When AuPdGa2 (space group Fm-3m, no. 225) is calculated with PBE, the density is 11.31 g/cm³, the mean distance to the nearest neighbour is 2.764 Å, the lattice constant a is 6.382 Å and the mean distance from the Pd site to its 8 nearest neighbours is 2.764 Å.
We ran PBEsol on an isolated sheet of GeC (+1.6% uniaxial strain along the shortest lattice vector) and found that its electron affinity is 2.9 eV.